Computed values

C₁₆H₁₁ClO (space group P1) was studied in r2SCAN+rVV10 (remark: doubtful), where its effective mass of electrons equals 5.41 m₀.
O6 Te1 Y2 (space group I4̄2m) was studied in r²SCAN, where its effective mass of electrons equals 0.68 m₀.
Within PBEsol+D3(BJ), perfluoromethane phase II is found to have an effective mass of electrons of 1.23 m₀.
Within HSE, Be1 Pb1 S4 Zn2 (space group P3m1) is found to have an effective mass of electrons of 1.14 m₀.
Within mTASK, As1 B1 Ca1 O5 (space group P3₁21) (on the lattice of CaBPO5) is found to have an effective mass of electrons of 0.72 m₀.
C8H8OS2 (space group P-1) (+0.5% biaxial strain in the (001) plane) was studied in rVV10 (remark: doubtful), where its effective mass of electrons equals 4.11 m₀.
Within GGA-PBEsol, Ag2 Cu1 O4 P1 (space group P1) (+1.6% uniaxial strain along [001], other dimensions held) is found to have an effective mass of electrons of 1.05 m₀.
Within vdW-DF-C09, Ge1 O4 Sn1 (space group Cmmm) (+2.4% biaxial strain in the (100) plane) is found to have an effective mass of electrons of 0.14 m₀.
C2H4S2 (space group Pna21) (+1.5% shear strain between [010] and [100]) was studied in r2SCAN-L (remark: doubtful: the cell may not be fully relaxed), where its effective mass of electrons equals 2.72 m₀.
Within DFT-LDA, As1 Mg1 O1 Y1 (space group P4/nmm) (remark: doubtful) is found to have an effective mass of electrons of 0.32 m₀.
C₈H₆S₂ (space group P2₁/c) was studied in PBEsol+D3(BJ), where its effective mass of electrons equals 2.93 m₀.
Li4AlGa3O8 (space group P1) was studied in r²SCAN, where its effective mass of electrons equals 0.44 m₀.
M'-yttrium orthotantalate (space group P2/c) (+1.2% shear strain between [010] and [001]) was studied in GGA-PBEsol, where its effective mass of electrons equals 1.63 m₀.
Within rVV10, C7H4NiO2S7 (space group C2/c) is found to have an effective mass of electrons of 4.48 m₀.
C₆H₂Cl₂O₄ (space group P2₁/c) was studied in r2SCAN+D3(BJ), where its effective mass of electrons equals 3.20 m₀.
Within r²SCAN, TlYbSe2 (space group P63/mmc) (on the lattice of CsYbSe2) is found to have an effective mass of electrons of 1.05 m₀.
Within mTASK, Al1 Mg1 Te4 Tl1 (space group I4̄) is found to have an effective mass of electrons of 0.36 m₀.
Within r²SCAN, Al2 Ga3 In1 N6 (space group C222) is found to have an effective mass of electrons of 0.21 m₀.
C1 O1 Se1 (space group R3m) was studied in HSE06+D3, where its effective mass of electrons equals 1.39 m₀.
F1 Li3 S3 Te1 (space group R3m) was studied in r²SCAN, where its effective mass of electrons equals 0.46 m₀.
Within LDA (VWN), CaAt2 (space group P-3m1) (+3% biaxial strain in the (0001) plane) is found to have an effective mass of electrons of 0.21 m₀.
Within DFT-LDA, Cl2 O2 Pb2 Zn1 (space group C2/m) is found to have an effective mass of electrons of 0.43 m₀.
KCO2H (space group Cmcm) was studied in AM05, where its effective mass of electrons equals 2.17 m₀.
gallium orthovanadate (space group Cmcm) was studied in r²SCAN, where its effective mass of electrons equals 3.26 m₀.